- tetragonal Hf2 Rh1 Zr1 (#123), uniaxial strain ε = +1.6% along [110]: r²SCAN+SOC theoretical energy gap 0.00 eV
- trigonal Hf1 S8 Ti2 Zr1 (#156): MACE-MPA-0+D3(BJ) (machine-learned potential) bulk modulus K 42 GPa